DFT results

We ran rSCAN on a neutral Ga interstitial in Ga2AlP3 (P3m1) (36-atom cell, from the pure elements) (remark: doubtful: it includes the strain energy of another functional's geometry) and found that its ΔE<sub>f</sub> is 3.38 eV.